First-principles data

Crystal, Space group, Functional, "Energy of mixing ΔE_mix (reference states: InGaP2 and InAlP2, both in space group Cm) [meV per atom]"
In3AlGa2P6, Cm, r²SCAN+rVV10, 0.245